With r²SCAN, we obtain for tetragonal PdV5 (P4/mmm) an average volume per atom of 14 Å^3/atom.
Calculations on hexagonal Ni6SbSn (P-6m2) (superlattice with a 1 + 1 repeat) with GGA-PBEsol yield an average volume per atom of 12 Å^3/atom.